formula & symmetry & case & method & remark & electron affinity [eV] \\
\hline
LiNbO3-type zinc tin trioxide(0001) surface & R3c & outermost layer half a plane of Sn, subsurface 3 O, from the bulk band edges & r2SCAN meta-GGA & - & 5.8 \\
Mo$_{3}$FeS$_{4}$(100) surface & P$\bar{1}$ & outermost layer Fe, subsurface S, from the bulk band edges & r2SCAN meta-GGA & - & 4.5 \\
Sn$_{6}$SiO$_{8}$(100) surface & F$\bar{4}$3m & outermost layer 2 O, subsurface 4 Sn, from the bulk band edges & r2SCAN meta-GGA & - & 4.2 \\
trigonal dilithium hexafluorozirconate(10$\bar{1}$1) surface & - & outermost layer F, subsurface F, from the bulk band edges & HSE06 hybrid DFT & - & 2.7 \\
IrInSr$_{2}$O$_{6}$ double perovskite(001) surface & - & outermost layer Sr$_{2}$O$_{2}$, subsurface 2 O, from the bulk band edges & HSE06 hybrid DFT & - & 2.3 \\
Mo$_{2}$InBi$_{3}$O$_{12}$(010) surface & C2/c & outermost layer 4 O, subsurface 2 Mo, Bi, 4 O (out of 6 O), 2 O (out of 6 O), 2 Bi, In and 2 O, from the bulk band edges & HSE06 hybrid DFT & - & 5.2 \\
Rb$_{2}$MoS$_{4}$ (dirubidium tetrathiomolybdate) & Pnma & (001) surface, outermost layer Rb, subsurface 2 S, from the bulk band edges & r2SCAN+rVV10 & - & 3.4 \\
delta-strontium metasilicate(001) surface & - & outermost layer 2 O, subsurface O, from the bulk band edges & HSE06 hybrid DFT & - & 0.6 \\
Mg$_{6}$Se$_{5}$S(111) surface & C2/m & outermost layer Mg$_{2}$Se$_{2}$, subsurface Mg$_{2}$SeS, from the bulk band edges & r2SCAN meta-GGA & - & 2.9 \\
SnSiF$_{6}$(100) surface & Fm$\bar{3}$m & outermost layer F, subsurface SnSiF$_{4}$, from the bulk band edges & r2SCAN meta-GGA & - & 3.1 \\
Al$_{4}$GaP$_{5}$(010) surface & Imm2 & outermost layer AlP, subsurface AlP and GaP, from the bulk band edges & r2SCAN meta-GGA & - & 3.9 \\
W$_{2}$ScCuO$_{8}$(1$\bar{1}$1) surface & P$\bar{1}$ & outermost layer O, subsurface O and O, from the bulk band edges & HSE06 hybrid DFT & - & 4.5 \\
Ag$_{2}$VO$_{2}$(PO$_{4}$) (SVPO) & C2/m & (100) surface, outermost layer O, subsurface O, from the bulk band edges & HSE06 hybrid DFT & - & 4.9 \\
MoGaMgO$_{4}$(001) surface & Imma & outermost layer Ga, subsurface Mo$_{2}$O$_{4}$, from the bulk band edges & HSE06 hybrid DFT & - & 2.4 \\
BeS (beryllium monosulfide) & P4$_{2}$/mnm & (001) surface, outermost layer BeS, subsurface BeS, from the bulk band edges & HSE06 hybrid DFT & - & 2.6 \\
CaMgSi$_{2}$O$_{6}$ (calcium magnesium disilicate) & C2/c & (010) surface, outermost layer Mg, subsurface 2 O, from the bulk band edges & HSE06 hybrid DFT & - & 2.1 \\
SnSiS$_{3}$(100) surface & P2$_{1}$/c & outermost layer half a plane of S, subsurface Si, from the bulk band edges & HSE06 hybrid DFT & - & 3.5 \\
TiZrBa$_{2}$O$_{6}$(210) surface & Fm$\bar{3}$m & outermost layer half a plane of Ba$_{2}$O$_{2}$, subsurface ZrTiO$_{4}$, from the bulk band edges & r2SCAN meta-GGA & - & 3.0 \\
Au$_{2}$SrO$_{4}$(101) surface & I4$_{1}$/a & outermost layer half a plane of Au, subsurface Sr, from the bulk band edges & r2SCAN meta-GGA & - & 3.4 \\
MgSrBaSbP(130) surface & Cmc2$_{1}$ & outermost layer Sr, subsurface Mg, from the bulk band edges & r2SCAN+rVV10 & - & 2.1 \\
PrTlTe$_{2}$(10$\bar{1}$10) surface & R$\bar{3}$m & outermost layer Te, subsurface TlPr, from the bulk band edges & HSE06 hybrid DFT & 4f levels left out & 3.4 \\
monoclinic praseodymium scandium borate(10$\bar{2}$) surface & - & outermost layer half a plane of B$_{4}$O$_{12}$, subsurface PrSc$_{3}$, from the bulk band edges & r2SCAN meta-GGA & 4f levels left out & 2.7 \\
PtMgSr$_{3}$O$_{6}$(01$\bar{1}$2) surface & R$\bar{3}$c & outermost layer O, subsurface SrMg, from the bulk band edges & r2SCAN meta-GGA & - & 1.2 \\
MnOHCl(101) surface & Pnma & outermost layer Cl, subsurface Cl, from the bulk band edges & r2SCAN+U+rVV10 & - & 2.9 \\